Formula	Symmetry	Case	Theory	Volume [Å³ per atom]
MgPO4	C2/m	no spin	r2SCAN+U	12